## triclinic CoCuAu4Sn8 (space group P-1, No. 2)
optB88-vdW results
remark: doubtful: it includes the strain energy of another functional's geometry
E_mix (ref. CoAu2Sn4 and CuAu2Sn4, both C2/m): -2.314 meV/atom